15R-SiC (R3m), at 15 GPa by DFT (r2SCAN) → relative volume change -5.714 %